First-principles data

Pb2TlNb5Te2 in P4/mmm, tetragonal / r²SCAN+rVV10 / volume 23.6 Å3/atom
NiCoSi4 in I4_1/amd, tetragonal, (102) surface plane, NM calculation / DFT-r2SCAN / E_vac − EF 5.04 eV
Ni12Ga6Si in R-3 / DFT-r2SCAN / mass density 8.83 g/cm³ / ΔE vs. competing phases 95 meV/atom / cohesive energy Ec 4.35 eV atom⁻¹ / DOS at EF 0.57 per eV per atom
ordered GeSe0.875S0.125 in P-1, triclinic / DFT-HSE06 / theoretical band gap 1.41 eV
In3SbTe2 in Immm, orthorhombic / r²SCAN+rVV10 / bulk modulus K 53 GPa
Ti8Ga8Ac8Sr7BaO48 in F-43m, cubic / PBE0 / magnetization M 0.00 μ_B/atom
Tb2O7Se2 in P4_2/ncm, tetragonal / DFT-r2SCAN (remark: 4f moments left out) / magnetization M 0.00 μ_B/atom
CuBe3Al2 in P63/mmc / linear response in r²SCAN / electron-phonon coupling constant λ 0.39